Computed values

We ran r2SCAN meta-GGA on the (112) face of Cu₂AuZn₃ (space group Immm, orthorhombic) and found that its E_surf is 1.22 J/m².